[r2SCAN+rVV10] ZrCl4 on clean Al(111), undissociated, 0.91 molecules/nm²: adsorbate-induced work-function shift, Δφ = 0.84 eV
[r2SCAN+rVV10] CH3CH2OH on clean Ti(0001), undissociated, 0.84 molecules/nm² (remark: the slab's magnetism is unchecked; the slab's magnetism is probably much exaggerated; at best metastable, as a reacted form is lower in r2SCAN+rVV10): adsorbate-induced work-function shift, Δφ = -0.87 eV, unsigned net spin moment of the adsorbate by Hirshfeld population analysis = 0.31 μB